Simulation summary

HISS run on TaTiMo2Si4 in Pm finished: density of states within about 0.2 eV of the Fermi level = 0.315 states/eV per atom
MS-B86bl run on InGa2 in Fd-3m finished: density of states within about 0.2 eV of the Fermi level = 0.420 states/eV per atom
SevenNet-l3i5 (machine-learned potential) run on MgY2S3 in P-3m1 finished: shear modulus (Hill average) = 28.96 GPa, Young's modulus (Hill average) = 77.13 GPa, elastic constant C11 = 106.9 GPa, elastic constant C12 = 54.50 GPa, elastic constant C13 = 63.70 GPa, elastic constant C33 = 111.8 GPa
DFT-PBEsol run on RbAuS2 in P4/mbm finished: elastic constant C44 = 10.01 GPa, Poisson's ratio (Hill average) = 0.285, longitudinal speed of sound in a polycrystal = 2.818 km/s, transverse speed of sound in a polycrystal = 1.544 km/s, elastic Debye temperature = 173.0 K
HSE06+D3 run on gamma-InSe finished: lattice constant a = 4.026 Å, lattice constant c = 25.74 Å, density = 5.344 g/cm³, mean distance to the nearest neighbour = 2.639 Å, shortest distance from In to its first shell of neighbours = 2.639 Å, longest distance from In to its first shell of neighbours = 2.788 Å; vs experimental value: a = 4.002, c = 24.961 Å (γ, single crystal), density = 5.53 g/cm³ (rhombohedral)
DFT-PBEsol run on ZrRu3C in Pm-3m finished: phonon-limited resistivity at 300 K = 10.2 μΩ cm
DFT-r2SCAN run on In4Br3Cl in Cm finished: electron effective mass = 0.26 electron masses
r2SCAN+D3(BJ) run on SnPt3S8 in P-3m1 finished: volume = 19.6 Å³ per atom